non-crystalline In-Zn oxide of metal composition In:Zn = 2:1, O atom (neighbours Zn at 1.98 Å (which has 5 O), Zn at 2.02 Å (4 O), In at 2.14 Å (5 O); 2.31 Å from the defect) at interstitial H (charge 0; as H on metal; nearest metals Zn at 1.7 Å, Zn at 2.4 Å, In at 2.8 Å, In at 3.1 Å and Zn at 3.2 Å) / r2SCAN (remark: a learned potential made the glass; the structure isn't a minimum in HSE06; this form is never the stable one in HSE06) / ¹⁷O isotropic hyperfine coupling constant: -57.0 MHz / principal ¹⁷O HFCC (smallest in magnitude): -30.0 MHz / intermediate-magnitude ¹⁷O A-tensor principal component: -30.0 MHz / largest-magnitude principal component of the oxygen-17 hyperfine interaction: -110 MHz
(101)-oriented platinum silicide surface (space group Pnma, orthorhombic), outer planes as cut: Si/Si/Si/Pt at depths of 0.0/0.8/1.5/1.6 Å, axes: 5.7 × 3.6 × 6.0 Å / r2SCAN+rVV10//rev-vdW-DF2 (remark: not checked against measurements) / electron work function: 4.56 eV [measured: PtSi (Pnma): work function 4.97 eV]
substitutional Ir at the Si site 2.5 Å below the Ni/Si-terminated NiSi(111) surface, c > a > b cell setting, Ir does not stay on the site when relaxed / BEEF-vdW on rescaled rev-vdW-DF2 geometries (remark: the same calculation in rev-vdW-DF2 missed its lab check on pure metals; a whole plane shifted sideways, so it may depend on the slab's size) / formation energy of substitutional Ir on the Si site (referenced to the elemental solids): 1.07 eV / seg. energy (ref. like site at depth 4.9 Å, negative favors this site): -0.77 eV
SiMe3Cl adsorbed on bare monoclinic ZrO2(-111), adsorbed as the whole molecule, 0.75 per square nanometre / r2SCAN+rVV10 (remark: at best metastable, as a reacted form is lower in r2SCAN+rVV10) / minimum Cl-Zr distance between adsorbate Cl and surface Zr: 2.99 Å / largest change in Si-Cl bond length on adsorption: 0.045 Å / largest change in Si-C bond length on adsorption: -0.011 Å
first transition state in the aqueous cleavage of the Ge-Ge bond of GeH2(GeH3)-GeH3 (a cluster model of germanium) by OH⁻, 3 further explicit waters, etchant at 1 mol/L, direct path with no adduct; at this point: Ge-O forms, Ge-Ge breaks and H transfer / B3LYP-D4/C-PCM (remark: the vibrations don't confirm a saddle) / internuclear distance of the scissile Ge–Ge bond to the leaving group: 3.118 Å / imag. freq. (abs. value): 28 cm^-1 / germanium–oxygen separation along the forming bond: 1.932 Å / attack angle relative to the bond to the leaving group: 175 °
4H-SiC (P63mc) with a substitutional Ge concentration of 1.0×10²¹/cm³ (2.08% of Si lattice sites), ordered neutral h-site dopants, 4 C neighbors, undoped-host lattice (r2SCAN), site sym. 3m, w/o SOC / LAK on r2SCAN geometries (remark: not checked against measurements; another form is close in energy, and other methods may prefer it) / conduction band velocity renormalization v/v_undoped at the nominal Fermi level for one electron per dopant (corrected for Brillouin-zone folding): 1 / spectral weight of the unfolded conduction band at the level corresponding to one electron per dopant: 99 % / relative Ge weight in conduction-band states at the one-electron-per-dopant filling level: 1.0 % / replaced-atom character of the undoped conduction band at the energy corresponding to a filling of one electron per dopant: 1.6 %
pristine β-Ga2O3(010), ligand transfer O* + Hacac → O-H* + acac*, which hands acac to a top Ga atom (originally bonded to 3 O), 1.37 nm² supercell / rev-vdW-DF2//r2SCAN+rVV10 (remark: not checked against measurements; the surface is metastable, as it has a lower form) / adsorption energy of the reactant in the initial state, negative when bound: -1.60 eV / energy change from the separated reactants to the product: -2.82 eV
reaction Ru(EtCp)2* → Ru(EtCp)* + (EtCp)* on Ru(0001) precovered with 5.0 O per nm², supercell area of 1.59 nm² / harmonic transition-state theory on rev-vdW-DF2 (remark: this method missed its lab check on clean surfaces' barriers; a lower path, on which other bonds change too, may exist; the path may rise further; only an estimate, as no saddle converged; may be too fast, as any rise to the separated fragments isn't counted) / log10 of the forward rate constant in s⁻¹ at 200 °C: -4.7 / log10 of the forward rate constant in s⁻¹ at 300 °C: -1.6 / log10 of the forward rate constant in s⁻¹ at 400 °C: 0.6
gas-phase reaction Si(NCO)4 + HF → SiF(NCO)3 + HNCO / ωB97M-V//PBE0-D3(BJ) (remark: not checked against measurements; the barrier from the reactants' complex may be much higher) / one-step enthalpic barrier at 298 K, measured from the isolated reactants: 89.7 kJ/mol / one-step Gibbs free energy barrier at 298 K and 1 bar relative to the separated reactants: 136 kJ/mol / one-step Gibbs free energy barrier at 500 K and 1 bar relative to the separated reactants: 167 kJ/mol / one-step Gibbs free energy barrier at 700 K and 1 bar relative to the separated reactants: 198 kJ/mol
β-Si3N4(0001) with 6.0 OH and 6.0 NH per nm², tricarbonyl(trimethylenemethane)ruthenium adsorbed on a full inhibitor layer of bis(dimethylamino)dimethylsilane (bound by SiMe2(NMe2)2 + H* → SiC4H12N* + C2H7N; 2.0 per nm²), 1.50 nm² cell / r2SCAN+rVV10 (remark: not checked against measurements; the slab has a lower form) / adsorption energy for molecular (undissociated) adsorption, negative if favourable: -0.37 eV
pair of neutral C and Ag atoms in vacuum, Ag → C (at rest), vs. E_lab, classical scattering on the repulsive part of V(r), lowest state found / scalar-relativistic r2SCAN (remark: not checked against measurements) / nuclear stopping cross-section Sn(E) at E = 998 eV: 441 eV Å² / nuclear stopping cross-section Sn(E) at E = 2994 eV: 792 eV Å² / nuclear stopping cross-section Sn(E) at E = 9981 eV: 1300 eV Å² / nuclear stopping cross-section Sn(E) at E = 29942 eV: 1700 eV Å²
amorphous InGaZnO4, In atom (bonded to 6 O; 3.95 Å from the defect) at an O vacancy holding one H (charge -1; as H on metal; the missing O was bonded to 1 In, 2 Ga and 1 Zn; nearest metals Ga at 2.0 Å, Zn at 2.0 Å, Ga at 2.2 Å, In at 2.4 Å and Zn at 3.3 Å) / r2SCAN (remark: such values missed their lab check, which had only other elements; a learned potential made the glass; it may ionize in a larger cell; metals trap two of the electrons, and in HSE06 such forms are almost never as stable as charge +1) / ¹¹⁵In quadrupole coupling C_Q (eQV_zz/h): -172 MHz / ηQ: 0.39
the gas-phase dissociative electron attachment e⁻ + 1-C4F8 → CF2CFCF2 + CF3⁻, parent molecule: octafluoro-1-butene / r2SCAN-D4//ωB97X-D3(BJ) (remark: not checked against measurements) / thermodynamic threshold energy at 0 K: 1.76 eV
pair of neutral Zr and La atoms in vacuum, lowest electronic state identified / scalar-relativistic r2SCAN / excitation energy from the lowest to the next electron configuration found at 1.2 Å: 0.22 eV / excitation energy from the lowest to the next electron configuration found at 1.3 Å: 0.36 eV / excitation energy from the lowest to the next electron configuration found at 1.4 Å: 0.26 eV / excitation energy from the lowest to the next electron configuration found at 1.5 Å: 0.11 eV / excitation energy from the lowest to the next electron configuration found at 1.6 Å: 0.31 eV / excitation energy from the lowest to the next electron configuration found at 1.8 Å: 0.17 eV
indium arsenide (space group P6_3mc, hexagonal), shear displacement of 1/3[1-100] across the (0001) slip plane, glide set / r2SCAN (remark: not checked against measurements) / γus (normal relaxation only): 1031 mJ/m² / position of the unstable stacking fault as a fraction of the slip vector (normal relaxation only): 0.5 / theoretical shear strength from the maximum slope of the γ-surface slip path, with relaxation only perpendicular to the slip plane: 13.57 GPa / generalised stacking fault energy at complete slip, with relaxation restricted to the normal direction: -14.7 mJ/m²
transition state of the gas-phase reaction HfCp2Cl2 + B(OH)(OSiH3)2 → Hf(OB(OSiH3)2)CpCl2 + CpH, singlet path; second reactant: a molecular model of boron's hydroxyl; surface modeled: silica / ωB97X-D3(BJ) / interatomic distance R(Hf-C) of the cleaving bond: 2.55 Å / Mayer bond order (MBO) of the Hf–C bond being broken: 0.75 / interatomic distance R(H-O) of the cleaving bond: 1.27 Å / Mayer bond order (MBO) of the H–O bond being broken: 0.30 / interatomic distance R(Hf-O) of the incipient bond: 2.11 Å / Mayer bond order of the developing hafnium–oxygen bond: 0.57
freestanding HfO2 membrane with (011) faces and 10 cation layers, derived from the polar oIII polymorph (Pca2_1), without surface passivation, polar axis along [001] / r2SCAN+rVV10 (remark: not checked against measurements; it may have no barrier to the lower form; only metastable) / vacuum level difference between the polar faces (positive minus negative): -2.92 eV
the gas-phase ligand exchange SiHCl3 + Al(CH3)3 → SiCl3CH3 + AlH(CH3)2 / r2SCAN-D4//ωB97X-D3(BJ) (remark: not checked against measurements) / enthalpy of reaction at 298 K: -18.3 kJ/mol
2H-MoSe2 (P63/mmc) with V on 12.5% of the Mo sites (2.0×10²¹ cm⁻³), bulk layered crystal, periodic array of neutral dopants, at the undoped r2SCAN+rVV10 lattice / r2SCAN on r2SCAN+rVV10 geometries (remark: the same calculation in HSE06 missed its lab check) / relative change in the optical effective mass due to spin-orbit coupling for the undoped host at the same hole density in the rigid-band approximation: 5 %
bare Pt(111) slab, inhibitor layer of butylphosphonic acid (bound by BuPO3H2 → PC4H10O3* + ½ H2), surface cell area 1.67 nm² / r2SCAN+rVV10 (remark: this method missed its lab check on layers' densities and losses; the full layer is bonded otherwise than a lone molecule) / reaction energy per additional molecule on increasing the coverage from 4.2 to 4.8 nm⁻²: -1.27 eV / reaction energy per additional molecule on increasing the coverage from 4.8 to 5.4 nm⁻²: 0.44 eV
pristine (100) surface of TiN, H2O adsorbed on a full inhibitor layer of acetylacetone (enol) (bound by Hacac → C5H7O2* + ½ H2; 3.4 per nm²), surface cell area 1.78 nm² / r2SCAN+rVV10 (remark: this method missed its lab check on layers' densities and losses) / adsorption energy for molecular (undissociated) adsorption, negative if favourable: -1.17 eV
gaseous CoBr(CO)3, name: bromotricarbonylcobalt / ωB97M-V without VV10//ωB97X-D3(BJ) (remark: a ground state's spin is unsure) / dipole moment: 4.45 D
Si2ON2 (space group Cmc21), Au on Si's site / r2SCAN with HSE06 band edges (remark: a charge may not be stable; the carriers may be the host's own) / q_max (stable charge states): 2 e
amorphous 4:2:3 indium-gallium-zinc oxide, O atom (bonded to 3 In and 1 Zn at 2.04 to 2.23 Å), defect-free quenched configuration #6 / LAK on r2SCAN geometries (remark: such values missed their lab check; a learned potential made the glass) / ¹⁷O quadrupole coupling constant (C_Q): -1.15 MHz
zinc oxide, aluminum-vacancy pair (Al_Zn–V_Zn), charge +1, spin 1, about Cs symmetry, nucleus: Zn with 4 O at 1.94 to 2.00 Å, 2.0 Å from the atom with the most spin, mean of 2 alike, the higher in isotropic coupling's size of 2 such / r2SCAN on HSE06 geometries / eQV_zz/h (⁶⁷Zn): 13.4 MHz / Voronoi atomic spin population ρ: 0.014 electrons
Cl substituting for Al at the Σ3 (112)[1-10] symmetric tilt grain boundary in NiAl with the CsCl structure, one segregated atom for every 0.80 nm² of boundary / r2SCAN (remark: not checked against measurements) / min E_seg vs. substitutional solute in bulk NiAl (E_seg < 0: segregation favored): -0.75 eV
tetragonal (P42/nmc) Hf0.5Zr0.5O2 with Mg on 3.12% of the cation sites and W on 3.12% of the cation sites, stress-free, one quasi-random Hf15Zr15MgWO64 cell / LDA (remark: not checked against measurements) / pseudocubic lattice parameter, shortest axis: 5.014 Å / intermediate pseudo-cubic cell parameter: 5.017 Å / longest pseudocubic lattice parameter: 5.112 Å
unmodified tungsten (110), ordered monolayer of the thiol C6H5F9S (R-SH → RS* + ½ H2, R = 1H,1H,2H,2H-perfluorohexyl), grafting density 2.36 molecules/nm², 1 per simulation cell / rev-vdW-DF2 (remark: not checked against measurements) / energy of reaction per attached molecule starting from the unfunctionalised substrate and the gas (negative if downhill): -2.85 eV / reaction energy per unit area relative to the uncoated surface and gas-phase molecules (negative = favorable): -6.7 eV/nm² / work function Φ of the uncoated substrate: 5.07 eV
CoSi2(111) without adsorbates, its outer trilayer consisting of one Co plane between two Si planes, intact adsorbed Si(OEt)4, surface concentration Γ = 0.91 nm⁻² / r2SCAN on r2SCAN+rVV10 geometries / adsorbate-modified work function: 3.29 eV
4H-SiC (space group P63mc), O on C's site next to a vacancy of Si, 4H polytype, charge +1, spin 3/2, on the hexagonal site of C and the quasi-cubic site of Si, about Cs symmetry, nucleus: C with 3 Si at 1.84 to 1.85 Å, with the most spin, mean of 3 alike / r2SCAN on HSE06 geometries (remark: a state with opposed spins is lower; not HSE06's ground state) / Voronoi atomic spin population ρ: 0.756 electrons
gas-phase reaction Sn(tBu)4 → SnH(tBu)3 + Me2C=CH2 / ωB97M(2)//PBE0-D3(BJ) (remark: not checked against measurements) / reaction enthalpy at 298 K: 79.8 kJ/mol
rock-salt Al0.75Sc0.25N doped with 16.7 at.% Ga (cation basis), fully relaxed Al28Sc12Ga8N48 supercell, one special quasi-random structure / PBEsol / a: 4.199 Å